crystal, symmetry, system, functional, remark, result
monoclinic NbAlInTe5, P21/c, -, r2SCAN+rVV10, -, magnetic moment 0.00 μB/atom
tetragonal SiS2, P42/nmc, -, r2SCAN+rVV10, -, computed band gap E_g 1.90 eV
tetragonal CoFe4, I4/mmm, -, r2SCAN, -, shear modulus G 94 GPa; Young's modulus 242 GPa
rhombohedral Pd3Mn2Ti5, R-3m, (10-10)-oriented surface, r2SCAN, perhaps lowered by a distortion, specific surface energy 1.68 J m⁻²